DFT results

Calculations on Bi at the Si position (next to 6 Ti) in trigonal WTi5C4Si2 (#156) (1 out of 8) with HSE yield a N(E) within ~0.4 eV of E_F of 0.233 states/eV per atom.

With rev-vdW-DF2, we obtain for Ta at the Ti position in trigonal ZrTi2Te6 (#162) (1 out of 6) a N(E) within ~0.4 eV of E_F of 0.523 states/eV per atom.

With GGA-PBEsol, we obtain for tetragonal CrFe2Al (#123) a N(E) within ~0.4 eV of E_F of 1.182 states/eV per atom and a largest local spin magnetic moment μ_spin of 0.000 μ_B.

Calculations on Cd at the Mo position in orthorhombic MoP2 (#36) (1 out of 12) with rev-vdW-DF2 yield a N(E) within ~0.4 eV of E_F of 0.253 states/eV per atom.

With GGA-PBEsol, we obtain for a neutral Zn antisite on the Mg site (next to 8 Ba and 6 Mg) in tetragonal ordered BaMg0.75Zn0.25 (#123) (32-atom supercell) a N(E) within ~0.4 eV of E_F of 0.923 states/eV per atom.

With HSE, we obtain for Pt at the Pd position in rhombohedral CaPdAgZn (#160) (1 out of 8) a N(E) within ~0.4 eV of E_F of 0.335 states/eV per atom.

Calculations on a neutral Ca antisite on the Pt site (8-fold site) in rhombohedral Ca4Pt3Ag (#166) (32-atom supercell) with r²SCAN+SOC yield a N(E) within ~0.4 eV of E_F of 0.394 states/eV per atom.

Calculations on O at the C position (next to 3 Nb and 3 Ti) in rhombohedral TiNb3C2N2 (#160) (1 out of 8) with r²SCAN yield a N(E) within ~0.4 eV of E_F of 0.326 states/eV per atom.

With DFT-LDA, we obtain for Ga substituting for Sn in Ta2V3Sn (P63/mmc) (25% Ga) a N(E) within ~0.4 eV of E_F of 1.132 states/eV per atom.

With HSE, we obtain for Zr at the La position in trigonal Mg6La2Si3 (#157) (1 out of 12) a N(E) within ~0.4 eV of E_F of 0.176 states/eV per atom.

With GGA-PBEsol, we obtain for a neutral Rh vacancy defect (12-fold site) in tetragonal YRh3P (#107) (25-atom supercell) (remark: doubtful: the average over energy may be far from the value at the Fermi level itself, and can even change the other way) a N(E) within ~0.4 eV of E_F of 0.594 states/eV per atom.

With GGA-PBEsol, we obtain for Sc8AsP5S2 (Immm) a N(E) within ~0.4 eV of E_F of 0.244 states/eV per atom, a frequency of the highest optical mode at Γ in the computed cell of 341.3 cm⁻¹ and a formation energy referenced to the Cmmm phases of Sc4As3S and Sc4P3S of 4.04 meV atom⁻¹.